Calculations on Ra4Cu2Sc2O9 in Fmmm with r²SCAN yield an abs(m_spin) on Cu (SOC) of 0.22 μB.
Calculations on Cs2Mg3SiAs4 in C222 with r2SCAN+rVV10 yield a heat of formation of -0.7 eV/atom.
Calculations on Co4Si in I4/m with r²SCAN yield an incompressibility of 180 GPa.
With r²SCAN, we obtain for Ca2NiPt2 in Immm a plasma frequency ωp of 3.42 eV, a root-mean-square Fermi velocity of 4.72 ×10⁵ m/s, a figure of merit ρ0λ of 21.4 ×10⁻¹⁶ Ω m², a min. plasma freq. of 2.68 eV, a maximum plasma energy ħω_p of 3.79 eV and a ρ0λ along the best axis of 17.6 ×10⁻¹⁶ Ω m².
With r2SCAN+U, we obtain for Cr2WF8 in P-1 a total magnetic moment per atom of 0.0 μB/atom.
Calculations on Cu2FeAsO6 in P1 with r2SCAN+U yield a Curie-Weiss temperature θCW of -66 K.
Calculations on C12H10ClFN2O2 in P-1 with r2SCAN+rVV10 yield an elastic constant C24 of -0.1 GPa, an elastic constant C25 of 1.3 GPa, an elastic constant C26 of 1.3 GPa, an elastic constant C34 of -7.9 GPa, an elastic constant C35 of 2.8 GPa and an elastic constant C36 of 2.1 GPa.
Calculations on C13H15N3S in Cc with r2SCAN+rVV10 yield a heat of formation of 0.0 eV/atom.
Calculations on VRhIrZn in F-43m with r²SCAN yield a density of states at the Fermi level of 0.85 per eV per atom.
With r²SCAN, we obtain for Ce3NiSi3 in Imm2 a volume per atom of 22 A^3/atom.
Calculations on La2Pd4BiAs3 in P-4m2 with r²SCAN yield a DOS(EF) (with SOC) of 0.56 per eV per atom.
Calculations on BaMg6Al2 in P4/mmm with r²SCAN yield a closest Al–Al contact distance of 2.69 Å, a dNN(Mg–Al) of 2.86 Å, a closest Mg–Mg contact distance of 3.13 Å and a dNN(Ba–Al) of 3.66 Å.